Q: What does HISS give for Co2PtNiAlSi (I212121)?
A: The volume per atom is 13.0 A^3/atom.

Q: What does r²SCAN give for Ca<sub>4</sub>SnP (P4/mmm)?
A: The volume per atom is 30.9 A^3/atom.

Q: What does r²SCAN give for Ca<sub>3</sub>Al<sub>2</sub>As<sub>4</sub> (C2/c) (-2.4% (010) biaxial strain)?
A: The volume per atom is 23.3 A^3/atom.

Task: estimate the SevenNet-0 (machine-learned potential) result for Ba3B2Sn3O12 (P-62m).
Answer: volume per atom 14.4 A^3/atom

Q: What does GFN1-xTB (tight binding) give for In5AlP4As2 (P3m1) (+2.4% biaxial strain in the (0001) plane)?
A: The volume per atom is 26.6 A^3/atom.

Q: What does OFR2 give for TiCd2 (P4/nmm)?
A: The volume per atom is 19.1 A^3/atom.

Q: What does GGA-PBEsol give for V3Al (P4/mmm) (-1.6% biaxial strain in the (100) plane)?
A: The volume per atom is 13.3 A^3/atom.

Q: What does SOGGA11 give for V<sub>3</sub>Zn<sub>6</sub>Al<sub>2</sub>Ga (C2/m) (-2.25% (001) biaxial strain)?
A: The volume per atom is 14.5 A^3/atom.

Task: estimate the HSEsol result for RuCuBi<sub>2</sub>O<sub>6</sub> (R3) (remark: not the ground state; doubtful).
Answer: volume per atom 12.9 A^3/atom

Task: estimate the HSE result for ZrHf2C2 (Immm).
Answer: volume per atom 15.2 A^3/atom

Q: What does optB88-vdW give for Mg<sub>5</sub>ZnO<sub>6</sub> (P2/m)?
A: The volume per atom is 9.7 A^3/atom.

Task: estimate the r²SCAN result for In2Al3P3As2 (R3m).
Answer: volume per atom 23.5 A^3/atom